rhombohedral Mg2GaBiO6 (R3) by r2SCAN -> formation energy -2.03 eV per atom
tetragonal V2In (I4/mmm), uniaxially strained by -1.5% along [001] by r2SCAN -> resistivity times mean free path, ρλ (in the basal plane) 8.799 10⁻¹⁶ Ω m², resistivity times mean free path, ρλ (along c) 47.64 10⁻¹⁶ Ω m², energy relative to the unstrained cell 1.918 meV/atom, uniaxial stress, positive in tension -2.575 GPa
rhombohedral BaLaTe2 (R-3m), +2% equibiaxial strain in (0001), other strain components zero by HSE06 -> lowest optical phonon at the zone centre (negative if imaginary) 77.18 cm⁻¹
rhombohedral Ga5P2As2Sb (R3m), biaxial ε∥ = -0.5%, (10-10) plane by PBEsol (remark: without LO-TO splitting) -> highest zone-center phonon frequency 362 cm⁻¹
monoclinic RhCuTe4 (P2/m) by MS-B86bl -> density of states within about 0.2 eV of the Fermi level 0.331 states/eV per atom
tetragonal Rb4Sr4AsPBi2 (I4mm) by MACE-MPA-0+D3(BJ) (machine-learned potential) -> elastic constant C44 1.82 GPa, Poisson's ratio (Hill average) 0.368
rhombohedral sodium hexafluoroarsenate (NaAsF6) (R-3) by r2SCAN -> computed band gap 6.48 eV
tetragonal CuNb2Sb3 (P-4m2), uniaxially strained by -1.5% along [001] by r2SCAN (remark: without LO-TO splitting) -> highest zone-center phonon frequency 232 cm⁻¹
cubic Ba2ZnCd (Fm-3m) by HSE06 -> formation energy -0.22 eV per atom
monoclinic Mg4SSeTe2 (Cm) by SevenNet-0 (machine-learned potential) -> volume 29.4 Å³ per atom
tetragonal Mg9InSi2 (P4/mmm) by SevenNet-0 (machine-learned potential) -> formation energy 0.01 eV per atom
orthorhombic Ti2CuAl (Pmmm) by PBEsol -> Poisson's ratio (Hill average) 0.303, longitudinal speed of sound in a polycrystal 6.272 km/s, transverse speed of sound in a polycrystal 3.333 km/s, elastic Debye temperature 452.6 K